Calculated properties

[HSE06] Na3AgAu2C6 [C2/m] (remark: doubtful: it includes the strain energy of another functional's geometry): energy of mixing from NaAgC2 and NaAuC2 in the P4/mmm structure = -2.076 meV/atom